Crystal, Symmetry, Method, Volume [Å^3/atom]
Sr2MnAu3Sb4, P-4m2, r²SCAN+rVV10, 25.4
Mg2Pd2In, P4/mbm, DFT (r2SCAN), 17.9